{"compound": "Tl2PbO4", "space_group": "Pnma", "method": "r²SCAN", "remark": "with spin-orbit coupling", "energy above competing phases [meV/atom]": 51}
{"compound": "RbTl2NbO4", "space_group": "Imm2", "method": "r²SCAN", "remark": "with spin-orbit coupling", "energy above competing phases [meV/atom]": 36}